Compound  Space group  Case  Functional  Theoretical bandgap energy [eV]
Ga₇P₆Sb  R3m  constrained to the In₇P₆Sb lattice  HSE  0.00